First-principles data

- cubic Sr2AgBi (Fm-3m, no. 225), (110) slab, film thickness 11.2 Å: PBEsol+D3(BJ) theoretical Eg 0.00 eV